Simulation summary

A (10$\bar{1}$0) slab of omega-phase Ti (film thickness 9.0 Å) was studied in LDA, where its γ$_{surf}$ equals 2.4 J/m^2. Experimentally, Ti (P63/mmc) has a mean surface energy of 1.7 J/m².